Computed values

compound	case	method	remark	result
unsupported (011) nanosheet comprising 8 cationic layers of orthorhombic Pca21-HfO2	polarization along c, H2O adsorbed on both sides, 2 per side per 37 Å² surface cell	r2SCAN+rVV10	not checked against measurements	mean cation Bader charge in cation layer 1 (counted from the polarization's positive face) 2.63 e; mean cation Bader charge in cation layer 2 (counted from the polarization's positive face) 2.66 e; mean cation Bader charge in cation layer 3 (counted from the polarization's positive face) 2.65 e; mean cation Bader charge in cation layer 4 (counted from the polarization's positive face) 2.66 e; mean cation Bader charge in cation layer 5 (counted from the polarization's positive face) 2.66 e; mean cation Bader charge in cation layer 6 (counted from the polarization's positive face) 2.66 e
m-ZrO2 (100) slab in vacuum (P21/c, 12 cation layers)	clean slab	r2SCAN+rVV10	not checked against measurements	mean cation Bader charge in cation layer 1 (counted from the surface, mean of both faces) 2.58 e; mean cation Bader charge in cation layer 2 (counted from the surface, mean of both faces) 2.66 e; mean cation Bader charge in cation layer 3 (counted from the surface, mean of both faces) 2.67 e; mean cation Bader charge in cation layer 4 (counted from the surface, mean of both faces) 2.67 e; mean cation Bader charge in cation layer 5 (counted from the surface, mean of both faces) 2.67 e; mean cation Bader charge in cation layer 6 (counted from the surface, mean of both faces) 2.67 e
m-Hf0.5Zr0.5O2 (010) slab in vacuum (P21/c, 6 cation layers)	alternating Hf and Zr planes, 3 H2O adsorbed per 27 Å² cell on each surface	r2SCAN+rVV10	not checked against measurements; some molecules are loosely bound and turn easily; sensitive to the arrangement of H	mean cation Bader charge in cation layer 1 (counted from the face with the higher vacuum level) 2.68 e; mean cation Bader charge in cation layer 2 (counted from the face with the higher vacuum level) 2.66 e; mean cation Bader charge in cation layer 3 (counted from the face with the higher vacuum level) 2.66 e; mean cation Bader charge in cation layer 4 (counted from the face with the higher vacuum level) 2.66 e; mean cation Bader charge in cation layer 5 (counted from the face with the higher vacuum level) 2.66 e; mean cation Bader charge in cation layer 6 (counted from the face with the higher vacuum level) 2.69 e